When the point defect Ag_In in bixbyite indium oxide (In site with C2 symmetry, neutral charge state) is calculated with r2SCAN + T-matrix and Boltzmann transport (remark: this method missed its lab check; the change in the bonds probably reaches beyond the atoms calculated), the lattice thermal conductivity at 300 K (1e17 defects/cm³) is 13.4 W/(m K), the lattice thermal conductivity at 300 K (1e18 defects/cm³) is 13.4 W/(m K), the lattice thermal conductivity at 300 K (1e19 defects/cm³) is 13.4 W/(m K), the lattice thermal conductivity at 300 K (1e20 defects/cm³) is 12.7 W/(m K) and the lattice thermal conductivity at 300 K (1e21 defects/cm³) is 9.65 W/(m K). When the point defect Sn_Si in 3C-silicon carbide (electrically neutral) is calculated with r2SCAN + T-matrix and Boltzmann transport (remark: this method missed its lab check; may not be converged in the phonon mesh; rough, as it's largely extrapolated to long waves), the lattice thermal conductivity at 300 K (1e21 defects/cm³) is 72.7 W/(m K). We ran PBEsol (partly with r2SCAN force constants) + T-matrix and Boltzmann transport on the point defect Ge_Al in zinc blende aluminum phosphide in F-43m ([defect] = 1×10²⁰ cm⁻³, q = +1, ignoring scattering from mobile carriers) (remark: the same calculation in r2SCAN missed its lab check on dopants that give free carriers) and found that its lattice thermal conductivity at 300 K (with only the defect's mass change) is 52.2 W/(m K). When the point defect In_Ga in gallium nitride (neutral, defect concentration 1 × 10²⁰ cm⁻³) is calculated with HSE06 (partly with r2SCAN force constants) + T-matrix and Boltzmann transport (remark: the same calculation in r2SCAN missed its lab check), the lattice thermal conductivity at 300 K (perpendicular to c) is 152 W/(m K) and the lattice thermal conductivity at 300 K (along c) is 148 W/(m K). We ran PBEsol (partly with r2SCAN force constants) + T-matrix and Boltzmann transport on the point defect Mo_Ga in gallium arsenide (net charge: +1, unpaired electrons: 2, free-carrier scattering omitted) (remark: the same calculation in r2SCAN missed its lab check on dopants that give free carriers; the defect's scattering is probably a little low; leaves out scattering by the defect's spin or reorientation; from a small supercell, whose images affect the defect strongly) and found that its lattice thermal conductivity at 300 K (1e17 defects/cm³) is 35.9 W/(m K), its lattice thermal conductivity at 300 K (1e18 defects/cm³) is 35.7 W/(m K), its lattice thermal conductivity at 300 K (1e19 defects/cm³) is 34.1 W/(m K), its lattice thermal conductivity at 300 K (1e20 defects/cm³) is 25.6 W/(m K) and its lattice thermal conductivity at 300 K (1e21 defects/cm³) is 12.2 W/(m K). We ran PBEsol (partly with r2SCAN force constants) + T-matrix and Boltzmann transport on the point defect Ir_C in cubic diamond (carbon) ([defect] = 1×10²⁰ cm⁻³, q = +1, ignoring scattering from mobile carriers) (remark: the same calculation in r2SCAN missed its lab check on dopants that give free carriers; from a small supercell, whose images affect the defect strongly) and found that its lattice thermal conductivity at 300 K (with only the defect's mass change) is 492 W/(m K) and its lattice thermal conductivity at 300 K (with only the defect's force-constant change) is 1030 W/(m K). When the point defect P_Al in α-alumina in R-3c (charge state +2, free-carrier scattering neglected, directionally averaged) is calculated with r2SCAN + T-matrix and Boltzmann transport (remark: this method missed its lab check on dopants that give free carriers; the defect's scattering is probably a little low), the lattice thermal conductivity at 300 K (1e17 defects/cm³) is 39.5 W/(m K), the lattice thermal conductivity at 300 K (1e18 defects/cm³) is 39.5 W/(m K), the lattice thermal conductivity at 300 K (1e19 defects/cm³) is 39.0 W/(m K), the lattice thermal conductivity at 300 K (1e20 defects/cm³) is 35.2 W/(m K) and the lattice thermal conductivity at 300 K (1e21 defects/cm³) is 24.1 W/(m K). When the point defect Na_Al in aluminum nitride (defects of charge -2 at 1×10²⁰ cm⁻³, no scattering by free electrons or holes, mean over crystal directions) is calculated with r2SCAN + T-matrix and Boltzmann transport (remark: this method missed its lab check on dopants that give free carriers), the lattice thermal conductivity at 300 K (with only the defect's mass change) is 339 W/(m K). When Na on Ga's site in ZnInGaO4 in R3m (ordered model, charge -2, no free-carrier scattering, 1e20 defects/cm³, averaged over directions) is calculated with r2SCAN + T-matrix and Boltzmann transport (remark: this method missed its lab check on dopants that give free carriers; the defect's scattering is probably a little low; the real, disordered material conducts heat much less well), the lattice thermal conductivity at 300 K (free paths limited by boundaries to 20 nm) is 5.12 W/(m K), the lattice thermal conductivity at 300 K (free paths limited by boundaries to 100 nm) is 8.81 W/(m K) and the lattice thermal conductivity at 300 K (free paths limited by boundaries to 1000 nm) is 14.7 W/(m K). We ran PBEsol (partly with r2SCAN force constants) + T-matrix and Boltzmann transport on interstitial Fe in monoclinic HfO2 in P21/c (charge +3, 3 unpaired electrons, no free-carrier scattering, 1e20 defects/cm³, averaged over directions) (remark: the same calculation in r2SCAN missed its lab check on dopants that give free carriers; the defect's scattering is probably a little low; leaves out scattering by the defect's spin or reorientation; the host's anharmonic force constants fit less well than usual) and found that its lattice thermal conductivity at 300 K (free paths limited by boundaries to 20 nm) is 4.42 W/(m K), its lattice thermal conductivity at 300 K (free paths limited by boundaries to 100 nm) is 6.57 W/(m K) and its lattice thermal conductivity at 300 K (free paths limited by boundaries to 1000 nm) is 9.07 W/(m K). We ran PBEsol (partly with r2SCAN force constants) + Boltzmann transport (3- and 4-phonon and isotope scattering) on wurtzite beryllium oxide (orientationally averaged) (remark: not checked against measurements) and found that its lattice thermal conductivity at 300 K (free paths limited by boundaries to 20 nm) is 55.8 W/(m K), its lattice thermal conductivity at 300 K (free paths limited by boundaries to 100 nm) is 158 W/(m K) and its lattice thermal conductivity at 300 K (free paths limited by boundaries to 1000 nm) is 302 W/(m K). When Pt on Sn's site in rutile SnO2 in P42/mnm (neutral, 1e20 defects/cm³, averaged over directions) is calculated with r2SCAN + T-matrix and Boltzmann transport (remark: this method missed its lab check), the lattice thermal conductivity at 300 K (free paths limited by boundaries to 20 nm) is 11.2 W/(m K), the lattice thermal conductivity at 300 K (free paths limited by boundaries to 100 nm) is 21.2 W/(m K) and the lattice thermal conductivity at 300 K (free paths limited by boundaries to 1000 nm) is 33.3 W/(m K).